Computed values

SnGe₄SiN₈ (space group Pm), -0.8% uniaxial strain along [100]
functional: GGA-PBEsol
m_e*: 0.26 m₀